| compound | space group | system | method | density of states within about 0.4 eV of the Fermi level [states/eV per atom] |
|---|---|---|---|---|
| Ba2Au3Sn4Ge | P-4m2 | neutral Vac_Sn (site 2 of 3), 30-atom supercell | DFT-HSE06 | 0.336 |
| L12 TaRh3 | Pm-3m | Sr_Ta, 1 of 8 replaced | DFT-PBEsol | 0.684 |